formula & space group & theory & PDOS(E$_F$) of calcium 3d orbitals per eV per atom of Ca & PDOS(E$_F$) of copper 3d orbitals per eV per atom of Cu & PDOS(E$_F$) of indium 5s orbitals per eV per atom of In & PDOS(E$_F$) of indium 5p orbitals per eV per atom of In \\
\hline
CaCuIn5 & P4/mmm & DFT (r2SCAN) & 0.31 & 0.12 & 0.10 & 0.32 \\